Simulation summary

Compound	Space group	Functional	Bulk modulus [GPa]
Fe2CoPt3	P2/m	SevenNet-0 (machine-learned potential)	179
Nb3MoCN2	Immm	GGA-PBEsol	303
Ba2Cu3AgO4	C2/m	SevenNet-0 (machine-learned potential)	62
Bi2S2Te	R-3m	MACE-MPA-0+D3(BJ) (machine-learned potential)	22
La4HF3Cl8	Imm2	SevenNet-0+D3(BJ) (machine-learned potential)	28
In3P2Sb	Cm	MACE-MPA-0 (machine-learned potential)	53
Y2CuAl3	P3m1	PET-OMat-S (machine-learned potential)	74
Sc2Hf2Co3	R-3m	GGA-PBEsol	131
FePd4Co2Pt2	C2/m	EAM (force field)	217
Ra2AsI	R-3m	GGA-PBEsol	25
CoPt3Al4	Im-3m	r²SCAN	195
Hf6InPb	P-6m2	GGA-PBEsol	115